Simulation summary

Formula	Symmetry	Case	Functional	Remark	Result
WSi2	I4/mmm	C11b structure, in shear on (013) along [100], other stresses relaxed	RPBE	-	true stress in shear at 18.8% strain 26.1 GPa; true stress in shear at 21% strain 25.5 GPa; true stress in shear at 24.5% strain 21.0 GPa
Zn-Zr codoped zincblende GaN with 8.33% and 8.33% of the cations replaced, respectively	-	stress-free, one quasi-random Ga40Zn4Zr4N48 cell	r²SCAN+rVV10	-	effective coordination number of gallium 4.0; average bond length of Ga 1.949 Å; effective coordination number of zirconium 4.0; average bond length of Zr 2.056 Å; effective coordination number of zinc 4.0; average bond length of Zn 2.028 Å
second TS in the Si-O bond-breaking reaction of the SiO₂ model cluster Si(OH)₃-OSi(OH)₃ with HF₂⁻(aq)	-	no further explicit waters, etchant at 1 mol/L, associative path; at this point: Si-O breaks and H transfer	B3LYP-D4/C-PCM	-	internuclear distance of the scissile Si–O bond to the leaving group 2.175 Å; imaginary-mode frequency νi (magnitude) 152 cm-1
an isolated pair of neutral V and Xe atoms	-	lowest electronic state found, the interaction energy over the bare nuclei's repulsion	scalar-relativistic r²SCAN	not checked against measurements; r2SCAN's free V atom has a configuration that isn't the lowest in CCSD(T)	screening function at an interatomic distance of 1 Å 0.0102; screening function at an interatomic distance of 1.1 Å 0.00744; screening function at an interatomic distance of 1.2 Å 0.00549; screening function at an interatomic distance of 1.3 Å 0.00406; screening function at an interatomic distance of 1.4 Å 0.00302; screening function at an interatomic distance of 1.5 Å 0.00225
amorphous Ga-Zn oxide (Ga:Zn = 5:1)	-	Zn atom (with a share of the trapped electrons; neighbours O at 2.03, 2.03 and 2.04 Å; nearest metal Ga at 2.40 Å; 2.83 Å from the defect) at interstitial H (charge -1; as a hydroxyl; nearest metals Ga at 2.4 Å, Ga at 2.6 Å, Ga at 2.6 Å, Ga at 2.8 Å and Zn at 2.8 Å)	r2SCAN meta-GGA	a learned potential made the glass; it may ionize in a larger cell; metals trap two of the electrons, and in HSE06 such forms are almost never as stable as charge +1; includes a lasting rearrangement of the glass	sphere-projected s population difference for the same atom (defective minus defect-free) 0.10
anatase TiO2 with 1 Ba for Ti and 1 O vacancy in 16 formula units	-	lowest arrangement found, stress-free, space group P1, the ideal anatase cell's axes a ≤ b, single domain at 0 K and fixed strain	DFT (PBEsol)	the same calculation in r2SCAN+rVV10 missed its lab check; the anatase cell is partly reconstructed; functionals disagree on whether it's polar; seems to include a switch that may be irreversible; the cell is polar, so this may be a frozen ferroelectric's response	secant permittivity along a between ±1 MV/cm 82.8; polarization change ΔP along a under 1 MV/cm applied in the dielectrically stiffer sense 4.80 μC cm⁻²; Wst (1 MV/cm, E ∥ a, stiffer sense) 2.30 J/cm³; polarization change ΔP along a under 1 MV/cm applied in the dielectrically softer sense 9.68 μC cm⁻²; ESD at 1 MV/cm along a (softer bias polarity) 2.58 J/cm³
zinc-blende InSb	-	substitutional oxygen on the antimony site	HSE06 hybrid DFT	this charge state isn't settled	nearest-neighbour O–In distance, charge state +1 2.22 Å; Δr(O) from the lattice site, q = +1 0.62 Å
added oxygen atom in amorphous Ru₅₀Ta₅₀	-	mean over cells, most stable site half filled in equilibrium with ideal triplet O2 gas	RPBE on rescaled r²SCAN geometries	not checked against measurements; a learned potential made the glass	log₁₀(P_gas/1 bar) at T = 25 °C -83.0; log₁₀(P_gas/1 bar) at T = 100 °C -64.4; log₁₀(P_gas/1 bar) at T = 400 °C -31.6
elementary step CH₃NH₂* → CH₃* + NH₂* over the Si termination of C49-TiSi₂(021) indexed with a < c < b	-	-	rev-vdW-DF2	this method missed its lab check	barrier height from the adsorbed reactant to the transition state 1.47 eV; energy of the activated complex relative to the reactant in the gas phase 0.46 eV
wz-AlN:Mg,Zr with 25% Mg and 25% Zr as percentages of all cation sites	-	stress-free, one quasi-random Al24Mg12Zr12N48 cell, single domain	r²SCAN+rVV10	this method missed its lab check	piezoelectric charge coefficient (d33) 42.6 pm/V; piezoelectric charge coefficient (d31) -15.1 pm/V; piezoelectric charge coefficient (d15) -2.8 pm/V; d33,f of a substrate-clamped film along the c axis 19.47 pm/V
2H-AlN	-	vacancy–indium complex (V_Al–In_Al), in the lowest form on its migration path	HSE06 hybrid DFT	a rival form or path lies close; not checked against measurements	V_rel (q = -3, EF = VBM) 14.6 Å³; V_rel (q = -3, EF = CBM) -6.4 Å³
reaction Ir(MeCp)* → Ir* + (MeCp)* on Ir(211)	-	-	rev-vdW-DF2	this method puts whole depositions too far uphill	ΔE_rxn (species adsorbed separately) -0.04 eV
loss of one I atom from adsorbed MoO₂I₂ to the surface, forming MoO₂I* and I*, on Si-terminated MoSi₂(112) in the tetragonal phase	-	-	harmonic transition-state theory on RPBE//rev-vdW-DF2	the surface itself rearranges; the barrier may be too low, as DFT didn't follow the whole path	log10(kf/s⁻¹) at 200 °C 12.7; log10(kf/s⁻¹) at 300 °C 12.7; log10(kf/s⁻¹) at 400 °C 12.7; log10(k_rev/s⁻¹) at 300 °C, per site at unit coverages -0.4
tetragonal (P42/nmc) phase of HfO₂ doped with Y on 12.5% of cation sites, with 3.12% of the O sites vacant for charge compensation	-	clamped to the polar phase's (001) plane at 0% biaxial strain, in its own lowest orientation, one quasi-random Hf28Y4O62 cell	r2SCAN meta-GGA	not checked against measurements; the tetragonal cell is distorted, and is tetragonal only on average	pseudocubic short-axis length 5.069 Å; intermediate pseudocubic lattice parameter 5.119 Å; longest cell edge in the pseudocubic setting 5.261 Å
low quartz (SiO₂)	-	substitutional aluminum on the silicon site, charge +1, spin 1, about C2 symmetry, nucleus: Si with 4 O at 1.59 to 1.69 Å, 1.69 Å from the atom with the most spin, mean of 2 alike	DD-PBE0 on HSE06 geometries	HSE06, which gave the structure, may spread the hole too far; the isotropic part lacks core polarization	²⁹Si isotropic hyperfine coupling constant 15.0 MHz; anisotropic part b of the silicon-29 hyperfine interaction (where A∥ = a + 2b) 0.40 MHz
iridium silicide (IrSi)	Pnma, no. 62	nitrogen trapped by the silicon vacancy, N next to 4 Ir, host Ir displaced off the lattice sites	RPBE on rescaled r²SCAN geometries	not checked against measurements	binding energy Eb between the vacancy and the N interstitial (zero-point vibrations omitted, positive if binding is favourable) 0.92 eV; energy released when the vacancy captures an interstitial N atom (positive if exothermic, with r²SCAN zero-point correction) 0.94 eV
Ru(0001), with a quarter layer of O in hcp hollows (2×2)	-	C atom (bonded to 3 C) of intact adsorbed Pt(MeCp)Me3, coverage 0.99 per nm²	RPBE ΔSCF on r²SCAN+rVV10 geometries	not checked against measurements; partly dissociated, with a bond stretched by over 18%	core-level C 1s binding-energy shift (relative to C bonded to 3 C and Pt in gaseous Pt(MeCp)Me3, after adding the adsorbate-free surface's work function) -1.74 eV
β-Si₃N₄(0001) surface bearing 6.0 NH₂ and 6.0 NH per nm², with adsorbed N₂H₄	-	coverage 0.67 per nm², intact	RPBE-D3//r²SCAN+rVV10	not checked against measurements	adsorption energy E_ads (negative = exothermic) -0.42 eV
wurtzite Al0.75Sc0.25N with B on 8.33% of the cation sites	-	(0001) film at +3% biaxial strain, one quasi-random Al32Sc12B4N48 cell	DFT (PBEsol)	not checked against measurements	ε⊥(0) relative to c at fixed strain 10.73; low-frequency dielectric constant for E ∥ c, clamped cell 15.64
gaseous Mo(OEt)4	-	-	r²SCAN-D4//PBE0-D3(BJ)	-	broken-symmetry singlet–triplet energy difference, E(BS singlet) − E(triplet) 28.6 kJ/mol
wurtzite Al₀.₇₅Sc₀.₂₅N alloyed with La at 16.7% of the cation sites	-	(0001) film at -3% biaxial strain, one quasi-random Al28Sc12La8N48 cell	r²SCAN+rVV10	-	mean basal-plane Born effective charge of N (⊥ c) -2.98 e; mean transverse (Born) effective charge Z*T of N for displacement and polarization along c -3.09 e
3C-SiC (F-43m) with Al on 0.926% of the Si sites (4.5×10²⁰ cm⁻³)	-	periodic array of neutral dopants, at the undoped r2SCAN lattice, no spin-orbit coupling	r2SCAN meta-GGA	the same calculation in HSE06 missed its lab check	calculated band-gap change ΔEg for jellium hole doping of the pure host to the same carrier concentration 0.011 eV; optical effective mass m*_opt of the dopant-free host with as many holes and a uniform neutralizing background 0.683 mₑ; unscreened plasma energy of the pristine host with as many holes and a uniform compensating background charge 0.951 eV
IrAl(110) (Al/Ir-terminated) with an acac adlayer	-	1.79 nm² cell, acac: acetylacetonate	optB88-vdW//rev-vdW-DF2	not checked against measurements	adlayer formation energy per adsorbate at 3.9 nm⁻², from CH₄(g), H₂O(g) and H₂(g) 4.28 eV; adlayer formation energy per adsorbate at 4.5 nm⁻², from CH₄(g), H₂O(g) and H₂(g) 4.56 eV
beta-Ga2O3	C2/m	N on O's site next to N on O's site, charge +1, spin 1/2, on the O site with 3 Ga at a mean 1.87 Å and the O site with 3 Ga at a mean 1.87 Å, about C2h symmetry, nucleus: Ga with 6 O at 1.93 to 2.08 Å, 3.74 Å from the atom with the most spin, mean of 4 alike	r²SCAN on HSE06 geometries	this charge is never the stable one; the isotropic part lacks core polarization; in a test radical the isotropic part was over 25% off the all-electron value	Fermi contact term for ⁶⁹Ga -5.18 MHz; dipolar hyperfine coupling T(⁶⁹Ga) (A∥ = A_iso + 2T) 0.41 MHz